First-principles data

Task: estimate the rev-vdW-DF2 result for Fe substituting for Ti in 1T-TiSe2 (P-3m1) (1 in 9).
Answer: energy of substitution 2.98 eV

Task: estimate the HSE06 result for Se substituting for O in Sc6Al2O (Fm-3m) (1 in 4) (remark: doubtful: it includes the strain energy of another functional's geometry).
Answer: energy of substitution 4.49 eV

Task: estimate the HSE06 result for Tl substituting for In in Y6In2N (Fm-3m) (1 in 8).
Answer: energy of substitution 0.28 eV

Q: What does r2SCAN+SOC give for Sb substituting for As (site 5 of 5) in In5Al3P3As5 (Pm) (1 in 10) (remark: doubtful: it includes the strain energy of another functional's geometry)?
A: The energy of substitution is 0.73 eV.

Q: What does r2SCAN give for Pb at the Ag position (Pb(Ag)) in AgCu2PS4 (Pmn2_1, #31) (on 1 of 4 sublattice sites)?
A: The energy of substitution is 1.10 eV.

Task: estimate the r2SCAN result for Zn at the Cu position (Zn(Cu)) (6-fold site) in Sc-Cu compound ScCu5 (P6/mmm, #191) (on 1 of 30 sublattice sites).
Answer: energy of substitution -0.19 eV

Q: What does PET-OMat-S (machine-learned potential) give for Al substituting for Ga in MgGa2SnAs4 (I-42m) (1 in 8)?
A: The energy of substitution is -0.31 eV.

Q: What does AM05 give for In substituting for Sn in Au5Ag5Sn2 (C2/m) (1 in 6) (remark: doubtful: it includes the strain energy of another functional's geometry)?
A: The energy of substitution is -0.23 eV.

Q: What does r2SCAN give for S at the N position (S(N)) (site 1 of 2) in Y5TiN6 (yttrium titanium nitride) (C2/m, #12) (on 1 of 18 sublattice sites) (remark: doubtful)?
A: The energy of substitution is 0.57 eV.

Task: estimate the LDA result for Bi at the Sc position (Bi(Sc)) in Sc2Zr3N4 (scandium zirconium nitride) (P-3m1, #164) (on 1 of 8 sublattice sites) (remark: doubtful: it includes the strain energy of another functional's geometry).
Answer: energy of substitution 7.74 eV

Q: What does HSE06 give for Pt at the Rh position (Pt(Rh)) in Ta-Rh-Zn compound TaRh2Zn (I4/mmm, #139) (on 1 of 16 sublattice sites)?
A: The energy of substitution is 0.04 eV.

Q: What does r2SCAN give for Ba at the La position (Ba(La)) in monoclinic lanthanum tantalate (P2_1/c, #14) (on 1 of 4 sublattice sites)?
A: The energy of substitution is 4.41 eV.

Q: What does MACE-MPA-0 (machine-learned potential) give for Ti substituting for Np in NpN (Fm-3m) (1 in 16)?
A: The energy of substitution is -0.56 eV.

Task: estimate the r2SCAN+SOC result for Hf substituting for Zr (next to 2 N and 2 O) in Zr8N3O2 (C2/m) (1 in 16) (remark: doubtful: it includes the strain energy of another functional's geometry).
Answer: energy of substitution 0.17 eV

Task: estimate the r2SCAN+rVV10 result for As at the N position (As(N)) (site 3 of 3) in Ga4Al2N5P (R3, #146) (on 1 of 10 sublattice sites) (remark: doubtful: it includes the strain energy of another functional's geometry).
Answer: energy of substitution 2.84 eV

Q: What does r2SCAN give for I at the Te position (I(Te)) (site 2 of 2) in La6GeTe3S2 (C2/m, #12) (on 1 of 9 sublattice sites)?
A: The energy of substitution is 0.76 eV.

Task: estimate the HSE06 result for Ga at the Si position (Ga(Si)) (next to 1 Ge, 4 Mo, 4 Si and 1 W) in W2MoGe3Si3 (Fmm2, #42) (on 1 of 12 sublattice sites).
Answer: energy of substitution 0.57 eV

Task: estimate the HSE06 result for O at the N position (O(N)) in GaAlNP (Pmc2_1, #26) (on 1 of 8 sublattice sites) (remark: doubtful: it includes the strain energy of another functional's geometry).
Answer: energy of substitution -1.68 eV

Task: estimate the HSE06 result for Al at the W position (Al(W)) in C40 tungsten disilicide (on 1 of 9 sublattice sites) (remark: doubtful: it includes the strain energy of another functional's geometry).
Answer: energy of substitution 3.39 eV

Q: What does MACE-MPA-0 (machine-learned potential) give for Zr at the Bi position (Zr(Bi)) in a sheet of MgBi2Te4 (magnesium bismuth telluride) (on 1 of 8 sublattice sites)?
A: The energy of substitution is -1.25 eV.

Task: estimate the HSE06 result for Sn at the Al position (Sn(Al)) in Mg-Zr-Al compound MgZr6Al (P4/mmm, #123) (on 1 of 4 sublattice sites).
Answer: energy of substitution -0.44 eV

Task: estimate the mBEEF result for Fe substituting for Ir in MgIrP (P21/c) (1 in 8).
Answer: energy of substitution 0.93 eV

Q: What does HSE06 give for Sc at the Nb position (Sc(Nb)) in rock-salt niobium carbide (Fm-3m, #225) (on 1 of 16 sublattice sites) (remark: doubtful)?
A: The energy of substitution is -0.46 eV.

Task: estimate the SCAN+rVV10 result for Ta at the vanadium position (Ta(V)) in VW2Si6 (vanadium tungsten silicide) (I4/mmm, #139) (on 1 of 4 sublattice sites) (remark: doubtful: it includes the strain energy of another functional's geometry).
Answer: energy of substitution 0.25 eV